Computed values

[rev-vdW-DF2] the reaction CCHCHCO* → CCHCHC* + O* on Ir(100) (remark: this method missed its lab check): forward barrier E_a,fwd, referenced to the adsorbed reactant = 1.10 eV
[r2SCAN+rVV10] α-cristobalite SiO2(101) with 4.9 single silanols per nm², gain peak (mostly the O-H stretch of hydrogen-bonded OH bonded to Si; the higher in wavenumber of 2 such) in the infrared difference spectrum (after less before, reacting groups only, field normal to the surface, 20 cm-1 line width) of the step Si-O-H* + HfCl4 → Si-O-HfCl3* + HCl (earlier: SiCl4 binds at O-H and loses Cl as HCl, then H2O replaces the grafted group's Cl with OH, releasing HCl (three times)), 1.6 nm² cell (remark: not checked against measurements; the product may have lower forms): gain in integrated IR intensity per cell, taken as that of one line of matching height = 52 km/mol
[r2SCAN meta-GGA] a-In-Zn-O (cation ratio In:Zn = 2:1), O atom (bonded to 4 In; to 3 In without the defect; 3.73 Å from the defect) at interstitial H (charge -1; as H on metal; nearest metals In at 1.8 Å, In at 1.9 Å, Zn at 2.6 Å, In at 3.2 Å and Zn at 3.5 Å) (remark: not checked against measurements; a learned potential made the glass; usually not the lowest form at this charge; without the cell's charged background, about 0.2 eV higher per unit of positive charge; with the core hole its sign may differ): O 1s BE shift (initial state only) vs. mean O BE of the defect-free film = -0.05 eV, initial-state chemical shift of the O 1s XPS binding energy from the same atom's defect-free value = 0.18 eV
[HSE06 hybrid DFT] Hf0.25Zr0.75O2:Si (Pca2₁, Si on 3.12% of cation sites), cell and ions relaxed to zero stress, single Zr24Hf7SiO64 SQS cell (remark: not checked against measurements): computed band gap (counting any defect levels) = 5.6 eV